DFT results

fcc Ca [#225], H interstitial / revTPSS / H-induced change in net cell magnetic moment (one atom added) 0.00 Bohr magnetons
WMo3 [#225], H interstitial / DFT (r2SCAN) / H-induced change in net cell magnetic moment (one atom added) 0.00 Bohr magnetons